Simulation summary

Pd₂CuPAs [Pmm2, no. 25] was studied in GGA-PBEsol, where its mean interatomic distance between palladium and its 6 nearest neighbouring atoms equals 2.529 Å.